Relaxed structures from a DFT study of CoCp2 adsorbed on bare Pt(111)

They can include metastable forms and reference structures, such as a clean host or a free molecule. Learned potentials proposed many of the starting structures, and made any amorphous part.

A slab (C10CoH10Pt64, net moment 2.4 μB), relaxed in r2SCAN+rVV10 with the first 32 atoms held:
85
Lattice="11.1024 0 0 -5.5512 9.615 0 0 0 28" pbc="T T F"
Pt 0 1.603 5
Pt 2.776 1.603 5
Pt 5.551 1.603 5
Pt 8.327 1.603 5
Pt -1.388 4.006 5
Pt 1.388 4.006 5
Pt 4.163 4.006 5
Pt 6.939 4.006 5
Pt -2.776 6.41 5
Pt 0 6.41 5
Pt 2.776 6.41 5
Pt 5.551 6.41 5
Pt -4.163 8.814 5
Pt -1.388 8.814 5
Pt 1.388 8.814 5
Pt 4.163 8.814 5
Pt 1.388 0.801 7.266
Pt 4.163 0.801 7.266
Pt 6.939 0.801 7.266
Pt 9.715 0.801 7.266
Pt 0 3.205 7.266
Pt 2.776 3.205 7.266
Pt 5.551 3.205 7.266
Pt 8.327 3.205 7.266
Pt -1.388 5.609 7.266
Pt 1.388 5.609 7.266
Pt 4.163 5.609 7.266
Pt 6.939 5.609 7.266
Pt -2.776 8.012 7.266
Pt 0 8.012 7.266
Pt 2.776 8.012 7.266
Pt 5.551 8.012 7.266
Pt 0.014 0.01 9.543
Pt 5.537 0.01 9.542
Pt -1.39 2.414 9.484
Pt 1.392 2.417 9.49
Pt 4.159 2.417 9.49
Pt 6.941 2.414 9.483
Pt -2.776 4.819 9.473
Pt 2.775 4.818 9.488
Pt -0.011 4.862 9.534
Pt 5.562 4.862 9.534
Pt 1.37 7.228 9.525
Pt 4.181 7.228 9.525
Pt -4.166 7.257 9.586
Pt -1.385 7.257 9.586
Pt -2.776 9.597 9.622
Pt 2.776 9.587 9.565
Pt -2.776 6.342 11.737
Pt 2.776 6.404 11.741
Pt 8.327 1.612 11.771
Pt -0.031 1.711 11.754
Pt 2.776 1.727 11.811
Pt 5.582 1.711 11.753
Pt -1.401 4.021 11.786
Pt 1.385 4.049 11.784
Pt 4.166 4.049 11.784
Pt 6.951 4.021 11.785
Pt -0.016 6.405 11.941
Pt 5.567 6.404 11.939
Pt 1.377 8.8 11.889
Pt 4.175 8.8 11.89
Pt -4.185 9.016 12.046
Pt -1.365 9.016 12.045
Co -2.775 7.691 13.73
C 0.717 8.372 13.803
C 4.836 8.37 13.804
C 0.222 6.943 13.955
C 5.331 6.941 13.953
C -5.04 9.19 14.055
C -0.509 9.192 14.053
H 0.392 0.634 14.268
H 5.161 0.636 14.266
H 0.943 6.209 14.318
H 4.611 6.207 14.316
H 1.585 8.632 14.422
H 3.968 8.628 14.424
C -1.017 7.034 14.774
C 6.57 7.03 14.771
C -4.205 8.387 14.971
C -1.347 8.391 14.968
H -1.335 6.214 15.407
H 6.889 6.208 15.402
H -1.804 8.817 15.849
H -3.749 8.809 15.855

A slab (C10CoH10Pt64, net moment 0.5 μB), relaxed in rev-vdW-DF2 with the first 32 atoms held:
85
Lattice="11.1835 0 0 -5.5917 9.6852 0 0 0 28.2044" pbc="T T F"
Pt 0 1.615 5.037
Pt 2.796 1.615 5.037
Pt 5.591 1.615 5.037
Pt 8.388 1.615 5.037
Pt -1.398 4.035 5.037
Pt 1.398 4.035 5.037
Pt 4.193 4.035 5.037
Pt 6.99 4.035 5.037
Pt -2.796 6.457 5.037
Pt 0 6.457 5.037
Pt 2.796 6.457 5.037
Pt 5.592 6.457 5.037
Pt -4.193 8.878 5.037
Pt -1.398 8.878 5.037
Pt 1.398 8.878 5.037
Pt 4.193 8.878 5.037
Pt 1.398 0.807 7.319
Pt 4.193 0.807 7.319
Pt 6.99 0.807 7.319
Pt 9.786 0.807 7.319
Pt 0 3.228 7.319
Pt 2.796 3.228 7.319
Pt 5.592 3.228 7.319
Pt 8.388 3.228 7.319
Pt -1.398 5.65 7.319
Pt 1.398 5.65 7.319
Pt 4.193 5.65 7.319
Pt 6.99 5.65 7.319
Pt -2.796 8.07 7.319
Pt 0 8.07 7.319
Pt 2.796 8.07 7.319
Pt 5.592 8.07 7.319
Pt -2.796 4.86 9.546
Pt 0.008 0.006 9.607
Pt 5.585 0.006 9.607
Pt 1.398 2.433 9.559
Pt 4.194 2.433 9.559
Pt 6.996 2.429 9.553
Pt 9.78 2.429 9.553
Pt -0.009 4.888 9.599
Pt 2.796 4.851 9.558
Pt 5.601 4.889 9.6
Pt -1.398 7.305 9.65
Pt 1.383 7.277 9.592
Pt 4.209 7.277 9.592
Pt 2.796 9.655 9.642
Pt -4.193 7.305 9.65
Pt -2.795 9.675 9.671
Pt -0.034 1.721 11.836
Pt 5.627 1.721 11.837
Pt 2.797 6.443 11.83
Pt 8.388 1.616 11.862
Pt 2.796 1.731 11.886
Pt -1.412 4.047 11.867
Pt 7.004 4.047 11.867
Pt 1.396 4.072 11.867
Pt 4.197 4.073 11.868
Pt -2.795 6.386 11.856
Pt -0.018 6.448 11.998
Pt 5.612 6.448 12.001
Pt 1.382 8.852 11.983
Pt 4.21 8.851 11.983
Pt -4.222 9.066 12.09
Pt -1.368 9.066 12.09
Co -2.795 7.876 13.783
C 0.672 8.407 13.902
C 4.921 8.408 13.903
C 0.152 6.984 14.034
C 5.446 6.987 14.038
C -0.544 9.247 14.144
C -5.048 9.252 14.14
H 0.413 0.635 14.345
H 5.173 0.628 14.352
H 0.856 6.23 14.414
H 4.745 6.232 14.42
H 1.551 8.651 14.528
H 4.042 8.651 14.527
C -1.127 7.076 14.792
C 6.724 7.086 14.797
C -4.165 8.467 15.032
C -1.424 8.455 15.034
H -1.459 6.242 15.414
H 7.056 6.257 15.425
H -3.783 8.891 15.962
H -1.804 8.873 15.969

A slab (C10CoH10Pt64, net moment 1.7 μB), relaxed in vdW-DF2 with the first 32 atoms held:
85
Lattice="11.6431 0 0 -5.8215 10.0832 0 0 0 29.3636" pbc="T T F"
Pt 0 1.681 5.243
Pt 2.911 1.681 5.243
Pt 5.821 1.681 5.243
Pt 8.732 1.681 5.243
Pt -1.456 4.201 5.243
Pt 1.456 4.201 5.243
Pt 4.366 4.201 5.243
Pt 7.277 4.201 5.243
Pt -2.911 6.722 5.243
Pt 0 6.722 5.243
Pt 2.911 6.722 5.243
Pt 5.821 6.722 5.243
Pt -4.366 9.243 5.243
Pt -1.456 9.243 5.243
Pt 1.456 9.243 5.243
Pt 4.366 9.243 5.243
Pt 1.456 0.84 7.62
Pt 4.366 0.84 7.62
Pt 7.277 0.84 7.62
Pt 10.188 0.84 7.62
Pt 0 3.361 7.62
Pt 2.911 3.361 7.62
Pt 5.821 3.361 7.62
Pt 8.732 3.361 7.62
Pt -1.456 5.882 7.62
Pt 1.456 5.882 7.62
Pt 4.366 5.882 7.62
Pt 7.277 5.882 7.62
Pt -2.911 8.402 7.62
Pt 0 8.402 7.62
Pt 2.911 8.402 7.62
Pt 5.821 8.402 7.62
Pt 1.456 2.503 9.946
Pt 4.4 2.54 9.948
Pt 7.304 2.518 9.941
Pt 10.183 2.502 9.948
Pt 2.928 5.03 9.937
Pt -2.879 5.046 9.95
Pt 0.009 5.074 9.999
Pt 5.86 5.113 10.026
Pt -4.337 7.58 10.044
Pt -1.424 7.591 10.048
Pt 1.455 7.564 9.991
Pt 4.411 7.574 9.992
Pt -2.84 10.077 9.988
Pt 0.03 10.079 10.009
Pt 5.79 10.077 9.985
Pt 2.905 10.012 10.095
Pt 5.888 1.773 12.343
Pt -2.795 6.544 12.344
Pt 2.973 6.677 12.27
Pt -4.353 9.463 12.298
Pt 8.758 1.642 12.387
Pt -0.003 1.734 12.379
Pt 2.945 1.814 12.373
Pt -1.408 4.115 12.39
Pt 1.519 4.18 12.372
Pt 4.435 4.226 12.368
Pt 7.334 4.165 12.37
Pt 0.089 6.606 12.489
Pt 1.388 9.206 12.54
Pt 5.901 6.754 12.612
Pt 4.396 9.215 12.596
Pt -1.481 9.435 12.575
Co -3.355 8.096 14.124
C 0.62 8.792 14.518
C 0.443 7.317 14.749
C 5.501 7.26 14.714
C 4.656 8.514 14.715
C -0.767 9.361 14.684
H 1.279 6.657 14.941
H 3.595 8.401 14.916
H 4.957 0.299 15.036
H 5.01 6.334 15.01
H 1.401 9.286 15.104
C -0.832 7.096 15.316
C -1.607 8.304 15.313
C 6.758 7.611 15.434
C 5.407 9.51 15.468
H 10.883 0.434 15.654
H -1.165 6.146 15.712
C -5.035 8.981 15.903
H 7.27 6.843 16.011
H -2.251 8.545 16.157
H -4.319 9.516 16.512
